Computed values

compound & space group & case & measured & method & remark & result \\
\hline
Si-terminated fluorite-structure NiSi$_{2}$(111) with 8.0 × 10¹⁴ H atoms/cm², randomly deposited and then annealed & - & mean of 2 samples, cut with its top layer 0.78 Å above the next (Ni) layer, 151 Å² surface cell & - & PBEsol + Boltzmann transport & the same calculation in r2SCAN missed its lab check on pure metals & diffuseness 1 - p of electron scattering (share of drift momentum lost, 0 if specular) 0.605; added resistivity times thickness per surface of a thick film 17.13 μΩ cm nm \\
amorphous InGaO_x (In/Ga = 1/2) & - & Ga atom (bonded to 4 O; 3.15 Å from the defect) at an O vacancy (charge 0; the missing O was bonded to 1 In and 3 Ga; nearest metals In at 1.8 Å, Ga at 1.9 Å, Ga at 2.3 Å, Ga at 2.3 Å and Ga at 3.2 Å) & - & LAK on r2SCAN geometries & such values missed their lab check; a learned potential made the glass & quadrupole coupling C_Q of ⁷¹Ga 13.0 MHz \\
substitutional Al on the Mo site in freestanding 2H-MoTe$_{2}$ monolayer & - & - & - & r2SCAN+rVV10 & such values missed their lab check & transition level above valence band (+1/0) -0.16 eV; transition level below conduction band (+1/0) 1.33 eV; transition level relative to the vacuum level (+1/0) -5.23 eV; transition level above valence band (0/-1) 0.70 eV; transition level below conduction band (0/-1) 0.47 eV; transition level relative to the vacuum level (0/-1) -4.37 eV \\
CaCu5-type SrCu5 & P6/mmm & r2SCAN structure & - & LAK + Boltzmann transport with a constant mean free path & the same calculation in r2SCAN missed its lab check; a component's sign depends on the scattering that is assumed & ordinary weak-field Hall coefficient at 295 K (negative if electron-like) (field along a) -0.336 ×10⁻¹⁰ m³/C; ordinary weak-field Hall coefficient at 295 K (negative if electron-like) (field along c) -2.83 ×10⁻¹⁰ m³/C; ordinary weak-field Hall coefficient at 295 K (negative if electron-like) (averaged over directions) -1.17 ×10⁻¹⁰ m³/C \\
amorphous SiO$_{2}$ with 4.1 OH/nm² & - & reaction [C2H3O2]* + Hf(NEtMe)4 → NEtMe* + [C2H3O2]Hf(NEtMe)3 (Hf(NEtMe)4 = tetrakis(ethylmethylamido)hafnium) at a full inhibitor layer of acetic acid (bound by AcOH + OH* → C2H3O2* + H2O; 3.4 per nm²), 1.45 nm² cell & - & r2SCAN+rVV10 & an unconfirmed saddle; one patch of a glass that a learned potential made; the slab has a lower form & Bader charge of the reacting Si atom at the transition state 3.27 e; Bader charge of the reacting O atom at the transition state -1.34 e; Bader charge of the reacting Hf atom at the transition state 2.46 e; Bader charge of the reacting N atom at the transition state -1.48 e \\
interstitial Ru in organosilicate glass (SiCOH) with a CH3/Si ratio of 2/3 & - & charge +2, mean over cells' lowest sites & - & r²SCAN & the glass is a bond-switching model & Bader charge of Ru 1.32 e; net spin moment 3.5 μB \\
amorphous oxide with a metal composition of In:Ga:Zn = 2:3:1 & - & In atom (neighbours O at 2.02, 2.06, 2.07 and 2.09 Å; nearest metal In at 3.19 Å; 2.45 Å from the defect) at an O vacancy (charge +1; the missing O was bonded to 2 In and 2 Ga; nearest metals Ga at 1.8 Å, Ga at 2.1 Å, In at 2.2 Å, In at 2.5 Å and Zn at 3.3 Å) & - & LAK on r2SCAN geometries & a learned potential made the glass; this form is never the stable one in HSE06 & net s spin on the atom (in its PAW sphere) 0.004 electrons; net p spin on the atom (in its PAW sphere) 0.007 electrons; net d spin on the atom (in its PAW sphere) 0.004 electrons \\
clean TiN (100) facet & - & reaction [C5H4N]* + Ru(tmm)(CO)3 → [C5H4N]Ru(tmm)(CO)2* + CO (Ru(tmm)(CO)3 = tricarbonyl(trimethylenemethane)ruthenium) at a full inhibitor layer of pyridine (bound by pyridine → C5H4N* + ½ H2; 4.5 per nm²), less one molecule per cell,, 1.78 nm² cell, gas at 10 Pa & - & transition-state theory on r2SCAN+rVV10 & not checked against measurements; from a constrained structure, not a true saddle; the final products' energy is unknown; with estimated vibrations & log10 of the net rate per site in s⁻¹, ignoring competing reactions (150 °C) -53.0; log10 of the net rate per site in s⁻¹, ignoring competing reactions (250 °C) -43.3; log10 of the net rate per site in s⁻¹, ignoring competing reactions (350 °C) -36.7 \\
bare (111)-oriented iridium surface & - & surface Ir atom (bonded to 9 Ir, and to B of the adsorbate; 0.1 Å above the adsorbate-free surface's top heavy atom) beside reacted BCl3 (split into BCl2 (on Ir) and Cl (on Ir)), coverage 0.98 per nm² & - & PBEsol ΔSCF on r2SCAN+rVV10 geometries & its lab check passed, but had no case like this; other products may be lower & core-level Ir 4f7/2 binding energy (from the Fermi level, calibrated to one measured line) 60.55 eV; core-level Ir 4f7/2 binding-energy shift (relative to the substrate's own line) -0.26 eV \\
3C-SiC:As (F-43m, [As] = 1.8×10²¹ cm⁻³, 3.7% of Si sites) & - & periodic array of neutral dopants, at the undoped r2SCAN lattice, no spin-orbit coupling & - & TASK on r2SCAN geometries & not checked against measurements & band velocity relative to the undoped band's (corrected for the array's band folding, at the Fermi surface) 0.99; spectral weight kept by the unfolded band (at the Fermi surface) 99 %; share of the band on As (at the Fermi surface) 5.1 %; share of the band on the replaced atom before doping (at the Fermi surface) 2.6 % \\
the gas-phase reaction Co(C2Me2)(CO)2(NO) → Co(C2Me2)(CO)(NO) + CO & - & C2Me2: 2-butyne & - & a collision-limit estimate on r2SCAN-D4//PBE0-D3(BJ) & not checked against measurements; the functionals disagree widely; the program warned about an electronic state & log10 of an upper bound on the high-pressure rate constant in s⁻¹ (200 °C) 6.3; log10 of an upper bound on the high-pressure rate constant in s⁻¹ (300 °C) 8.2; log10 of an upper bound on the high-pressure rate constant in s⁻¹ (400 °C) 9.5 \\
TaCl5 & C2/m & - & formation enthalpy = -858 kJ/mol, or -1.48 eV/atom (monoclinic) & r2SCAN+rVV10//rev-vdW-DF2 & not checked against measurements; has imaginary modes & energy of formation -1.7 eV per atom \\